With DFT (LDA), we obtain for a Ge-on-Si substitution (Ge_Si) in NaAlSi [P4/nmm, No. 129] (1 in 8) a density of states within about 0.4 eV of the Fermi energy of 0.151 states/eV per atom.
With DFT-PBEsol, we obtain for BaBeAsH [P3m1, No. 156] an elastic stiffness c44 of 50.89 GPa, a Hill-averaged Poisson ratio of 0.196, a polycrystalline longitudinal sound velocity of 4.793 km/s, a transverse acoustic velocity vT in polycrystalline form of 2.946 km/s and a θD from elastic constants of 369.9 K.